Calculated properties

TaMo7F48 [No. 71]
functional: HSE06+D3
remark: the magnetic order is undecided
total magnetic moment per atom: 0.02 μB/atom

MnFePd6 [No. 123]
functional: DFT-r2SCAN
total magnetic moment per atom: 1.16 μB/atom

Tm2Be2GeO7 [No. 113]
functional: DFT-r2SCAN
remark: 4f moments left out
total magnetic moment per atom: 0.00 μB/atom

Zr2Pd2Ag [No. 139]
functional: DFT-r2SCAN
total magnetic moment per atom: 0.00 μB/atom

ordered Zr0.75Ti0.25C [No. 166]
functional: DFT-r2SCAN
total magnetic moment per atom: 0.00 μB/atom

BiGa24Al7N32 [No. 1]
functional: r2SCANh
total magnetic moment per atom: 0.00 μB/atom

Ti6NiC4 [No. 12]
functional: DFT-r2SCAN
remark: the magnetic order is undecided
total magnetic moment per atom: 0.00 μB/atom

KLuZnSe3 [Cmcm]
functional: DFT-r2SCAN
total magnetic moment per atom: 0.00 μB/atom